## rhombohedral Cs3Tl3SrBr8 (R-3m)
DFT-HSE06 results
calculated bandgap: 4.4 eV

## tetragonal Ba2CaPt4Ga3 (P-4m2)
DFT-r2SCAN results
zz component of the Ba electric-field-gradient tensor in its principal axis system: -7.12 ×10²¹ V/m²
barium electric field gradient (EFG) asymmetry parameter: 0.35
absolute value of eQV_zz/h at the barium nucleus: 40.6 MHz
highest Ba NQR frequency: 20.7 MHz
zz component of the Ca electric-field-gradient tensor in its principal axis system: 3.08 ×10²¹ V/m²
calcium electric field gradient (EFG) asymmetry parameter: 0.00